Calculated properties

| Formula | Space group | Case | Theory | Remark | Result |
|---|---|---|---|---|---|
| surface reaction CH$_{3}$C(CH$_{3}$)CH$_{3}$_ads → CH$_{3}$C(CH$_{2}$)CH$_{3}$_ads + H_ads on HfN(100), Hf/N termination | - | - | r²SCAN+rVV10//rev-vdW-DF2 | not checked against measurements | reaction energy with each species adsorbed separately 0.04 eV |
| α-PdCl2(110) | - | reaction Pd(NMe2)2* → Pd vacancy + Pd(NMe2)2(g) at a top Pd atom (originally bonded to 4 Cl), 1.55 nm² cell | HSE06-D3(BJ)//r²SCAN+rVV10 | not checked against measurements | energy cost of releasing the etch product from the surface into the gas phase 6.25 eV |
| amorphous phase of In-Ga-Zn-O with 1:2:1 cation stoichiometry | - | Ga atom (bonded to 5 O; 4.00 Å from the defect) at an O vacancy with one H 2.4 Å away (charge -1; as H on metal; the missing O was bonded to 3 Ga; the metals nearest to the vacant site are Ga at 1.4 Å, Zn at 2.0 Å, Ga at 2.3 Å, Zn at 3.0 Å and Ga at 3.2 Å) | LAK on r²SCAN geometries | such values missed their lab check; a learned potential made the glass; metals trap two of the electrons, and in HSE06 such forms are almost never as stable as charge +1 | C_Q(⁷¹Ga) -27.0 MHz |
| the gas-phase dissociative electron attachment e⁻ + Sn(vinyl)3 → Sn(vinyl)2⁻ + C2H3 | - | - | CCSD(T)//ωB97X-D3(BJ) | not checked against measurements | thermodynamic energy threshold E$_{thr}$ at 0 K 0.82 eV |
| amorphous phase of In-Ga-Zn-O with 2:3:1 cation stoichiometry | - | O atom (bonded to 2 Ga; 3.08 Å from the defect) at an O vacancy (charge +2; the missing O was bonded to 2 In, 1 Ga and 1 Zn; nearest metals In at 2.3 Å, Zn at 2.3 Å, In at 2.9 Å, Ga at 2.9 Å and Ga at 3.4 Å) | HSE06 on r²SCAN geometries | such values missed their lab check; a learned potential made the glass | oxygen-17 quadrupolar coupling C_Q -6.50 MHz |
| clean Rh(111) surface | - | O atom (in CO; bonded to C; O-C 1.18 Å) of reacted Cr(CO)6 (split into C4CrO4 (on Rh) and 2 × CO (on Rh)), coverage 1.01 per nm² | r²SCAN ΔSCF on r²SCAN+rVV10 geometries | not checked against measurements; other products may be lower | ΔBE(O 1s) vs. O bonded to C in Cr(CO)$_{6}$(g) (adsorbate-free surface work function Φ added) -4.43 eV; O 1s BE shift, initial-state part (adsorbate-free surface WF added, reference: O bonded to C in gas-phase Cr(CO)$_{6}$) -1.36 eV; electronic relaxation part of the work-function-corrected oxygen 1s XPS shift vs. O attached to C in Cr(CO)$_{6}$ vapour (Φ of the adsorbate-free surface added) -3.07 eV |
| amorphous Ga-Zn-O with Ga:Zn = 1:5 | - | O atom (neighbours Zn at 1.94 Å (which has 4 O), Zn at 1.97 Å (4 O), Zn at 1.98 Å (4 O), Zn at 2.05 Å (3 O); 2.85 Å from the defect) at an O vacancy (charge 0; the missing O was bonded to 4 Zn; nearest metals Zn at 1.3 Å, Zn at 1.7 Å, Zn at 1.8 Å, Zn at 2.9 Å and Zn at 3.5 Å) | HSE06 on r²SCAN geometries | such values missed their lab check; a learned potential made the glass | oxygen-17 quadrupolar coupling C_Q 2.14 MHz; η$_{Q}$ 0.50 |
| Pca2₁ Hf$_{0.5}$Zr$_{0.5}$O$_{2}$ with Sc on 12.5% and Mo on 6.25% of the cation sites | - | stress-free, one quasi-random Hf13Zr13Sc4Mo2O64 cell, lowest unconstrained path found for polarization reversal in 32 formula units | r²SCAN+rVV10 | - | V‡ per cation site 33.56 Å³; calculated band gap E$_{g}$ (at the transition state) 2.4 eV |
| Au_Zr substitutional defect in amorphous Zr$_{41}$Si$_{11}$N$_{48}$ | - | mean over sites | PBEsol on r²SCAN geometries | not checked against measurements; a learned potential made the glass | formation energy of the substitutional atom, bulk Au and Zr references 3.90 eV |
| amorphous In-Zn-O with In:Zn = 1:3 | - | O atom (bonded to 4 Zn; 3.39 Å from the defect) at an O vacancy (charge +2; the missing O was bonded to 1 In and 3 Zn; nearest metals Zn at 2.2 Å, Zn at 2.2 Å, In at 2.6 Å, Zn at 2.6 Å and Zn at 3.5 Å) | r²SCAN | not checked against measurements; a learned potential made the glass; without the cell's charged background, about 0.2 eV higher per unit of positive charge; with the core hole its sign may differ | ΔE$_{B}$(O 1s, initial state) with respect to the pristine-film O average 0.29 eV; defect-induced initial-state shift in the O 1s binding energy of the same atom 0.47 eV |
| Sb_n (n = 2) on O-precovered Ru(0001) (¼ ML O in hcp hollows, 2×2 periodicity) | - | lowest heaped or upright form | r²SCAN+rVV10 | the slab's magnetism may be an artefact | shortest Sb-Sb distance in the cluster 2.63 Å; shortest adsorbate–Ru(surface) distance 2.63 Å; Σq_Bader over the cluster atoms 0.25 e; total Hirshfeld spin moment of the cluster 1.2 μB; adhesion energy from a single-point free-cluster reference at the supported geometry (positive if bound) 2.30 eV |
| (101) face of alpha-cristobalite SiO$_{2}$ carrying 4.9 hydroxyls per square nanometre as single silanols | - | C atom (in C8H17FeN2; bonded to H, N and 2 C; one of 2 alike) of the adsorbed product of the step O-H* + Fe(iPr-amd)2 → O-Fe(iPr-amd)* + HiPr-amd (iPr-amd = N,N'-diisopropylacetamidinato), coverage 0.61 per nm² | r²SCAN on r²SCAN+rVV10 geometries | the product may have lower forms | ground-state Bader charge of C 0.39 e; difference between the highest and lowest initial-state C 1s shifts of like atoms 0.20 eV |
| fluorinated rutile SnO$_{2}$(110) slab with 9.3 surface F per nm² | - | ligand transfer F* + Si(CH3)4 → CH3* + SiF(CH3)3, which hands CH3 to a top Sn atom (originally bonded to 5 O and 1 F), 1.29 nm² cell | r²SCAN+rVV10 | this method missed its lab check on barriers; a higher saddle may lie on the way; a lower path may exist; sensitive to the slab's thickness | activation barrier relative to the adsorbed state 1.25 eV; transition-state energy relative to the separated reactants 0.74 eV; reverse reaction barrier with the products still adsorbed 1.52 eV |
| interstitial O in the subsurface of Al/Co-terminated CoAl(110) | - | the most weakly bound atom of an adsorbed layer of 4.4 O atoms/nm² (3 per cell), with the others left on the surface, most stable site up to 2.15 Å deep | rev-vdW-DF2 | - | vertical position of O above the clean surface's outermost atoms -0.79 Å; O–Al NN distance 1.88 Å; O–Co NN distance 1.96 Å; r(O···O) to the closest other O in the layer 2.60 Å; q$_{Bader}$(O) -1.39 e |
| amorphous In-Ga-O with In:Ga = 1:5 | - | Ga atom (neighbours O at 1.84, 1.84 and 1.84 Å; H at 1.62 Å; nearest metal In at 2.98 Å; 1.59 Å from the defect) at an O vacancy holding one H (charge +1; as H on metal; the missing O was bonded to 1 In and 2 Ga; nearest metals Ga at 1.6 Å, In at 2.3 Å, Ga at 2.7 Å, Ga at 2.9 Å and Ga at 3.2 Å) | r²SCAN | such values missed their lab check; a learned potential made the glass; includes a lasting rearrangement of the glass | C_Q(⁷¹Ga) 10.6 MHz; η$_{Q}$ 0.26 |
| Ni(EtCp)2 adsorbed on Al-terminated NiAl(100) | - | - | detailed balance with unit sticking on optB88-vdW//rev-vdW-DF2 | the same calculation in rev-vdW-DF2 missed its lab check on binding energies | log10 k$_{des}$(200 °C) in s⁻¹ -5.2; log10 k$_{des}$(300 °C) in s⁻¹ -0.8; log10 k$_{des}$(400 °C) in s⁻¹ 2.2 |
| bare W(110) surface | - | ordered monolayer of the carboxylic acid C3H6O2 (R-COOH → RCOO* + ½ H2, R = ethyl), 3.54 molecules per nm², 1 per cell | BEEF-vdW on rev-vdW-DF2 geometries | this kind of calculation missed its lab check; such changes were mostly too negative; a carboxylate has bent over, and binds through its carbon too | overlayer-induced change in work function ΔW -0.98 eV |
| the reaction Co(CH2CHCH2)(CO)3* → Co(CO)3* + CH2CHCH2* on Si-terminated CoSi2(111) precovered with 8.1 H per nm² | - | 1.49 nm² cell | harmonic transition-state theory on RPBE//rev-vdW-DF2 | the layer has a lower arrangement that the search missed; a lower path may have been missed; may be too fast, as any rise to the separated fragments isn't counted; the reactant is unbound in this method, so this means little | 200 °C forward rate constant, log10(k/s⁻¹) 10.2; 300 °C forward rate constant, log10(k/s⁻¹) 10.9; 400 °C forward rate constant, log10(k/s⁻¹) 11.4 |
| Ge(100)-2×1 with each dimer capped by one OH and one H and all OH aligned along one side of the row | - | etch step (*Ge)2(*GeH)Ge(OH) + HF(g) + HF(g) → (*Ge)(*GeH)GeF(OH) + *GeH + HF(g) (HF breaking the Ge-Ge back bond, with a second HF as the proton's relay), at the Ge that starts bonded to O at 1.80, Ge at 2.44, Ge at 2.45 and Ge at 2.52 Å, whose 2.44 Å bond breaks, 1.28 nm² cell | rev-vdW-DF2//r²SCAN+rVV10 | r2SCAN+rVV10 missed its lab check on barriers; the relay never takes the proton | activation barrier relative to the adsorbed reactants 1.87 eV; transition-state energy relative to the separated reactants 0.24 eV; E(TS) − E(adsorbed products) 0.86 eV |
| ZrSiO$_{4}$ | I4$_{1}$/amd, #141 | Na dopant on a Zr site (NaZr) | DD-RSH-CAM | - | nearest-neighbour Na–O distance, charge state -1 2.16 Å; off-center distance of the Na dopant, charge state -1 0.23 Å; nearest-neighbour Na–O distance, charge state -3 2.26 Å; off-center distance of the Na dopant, charge state -3 0.00 Å |
| ethanol vapor adsorbed on unpassivated Nb(110) | - | coverage 0.81 per nm², reacted: split into C2H5O (on Nb) and H (on Nb), 1 O-H bond opened | vdW-DF2 | the same calculation in r2SCAN+rVV10 missed its lab check; other products may be lower | reactive chemisorption energy, gas-phase reference (negative = exothermic) -3.03 eV |
| an O vacancy with added 2 F near the interface of amorphous SiO2 on amorphous InGaZnO4 | - | 1.2 Å into the amorphous InGaZnO4 from interface 2 | r²SCAN | one site in one model; includes a wider rearrangement of the stack; a lower structure may be missing; not checked against measurements | binding energy, positive = bound, referenced to 2 separate F interstitial atoms 5.1 Å into the amorphous InGaZnO$_{4}$, at E$_{F}$ = E$_{V}$(a-InGaZnO$_{4}$) 2.98 eV |
| m-HfO$_{2}$ | - | Nb–F complex (NbHf–FO), charge 0, spin 1, on the O site with 3 Hf at a mean 2.08 Å, about C1 symmetry, nucleus: O with 3 Hf at 2.12 to 2.24 Å and 1 Nb at 2.21 Å, 2.21 Å from the atom with the most spin | HSE06 | - | ¹⁷O Fermi contact term 0.29 MHz; A$_{dip}$(¹⁷O) (A∥ = A$_{iso}$ + 2A_dip) -2.27 MHz; nuclear quadrupole coupling constant of ¹⁷O -0.70 MHz; quadrupolar asymmetry parameter η$_{Q}$ 0.86; site spin magnetisation (Voronoi-cell integration) 0.061 electrons; p-orbital spin population in the atom's PAW sphere 0.013 electrons |
| Cu | Fm$\bar{3}$m, #225 | vacancy–N complex (V$_\text{Cu}$–N$_\text{i}$) | LAK + defect scattering theory | - | dilute-limit defect resistivity per at.% 10.1 μΩ cm per at.% |